[r2SCAN shifted to the HSE06 gap] AgPS in Pnma: long-wavelength refractive index = 2.90, clamped-ion dielectric permittivity ε(∞) = 8.43, n(589 nm) = 3.16, long-wavelength refractive-index anisotropy = 0.141, birefringence at a wavelength of 589 nm = 0.651, E_onset (direct absorption, α = 1/μm) = 1.15 eV
[r2SCAN] Ca2MnN3 in P-1, #2: bulk elastic modulus = 106 GPa